| Compound | Space group | Functional | Modulus of rigidity (Hill average) [GPa] | E_Hill [GPa] | Second-order elastic constant C11 [GPa] | Second-order elastic constant C12 [GPa] | Second-order elastic constant C13 [GPa] | Second-order elastic constant C33 [GPa] |
|---|---|---|---|---|---|---|---|---|
| Li8GeO6 | P63cm | PET-OMat-S (machine-learned potential) | 51.18 | 124.8 | 138.8 | 42.57 | 42.78 | 133.9 |